Calculated properties

ordered In0.5Al0.5ScO3 (R3, no. 146) by GGA-PBEsol (remark: doubtful) -> hole mass (harmonic mean over directions) 1.742 m_e
InGaAl3As5 (Imm2) by GGA-PBEsol -> hole mass (harmonic mean over directions) 0.161 m_e, shear modulus (Hill average) 36.82 GPa, Young's modulus (Hill average) 93.61 GPa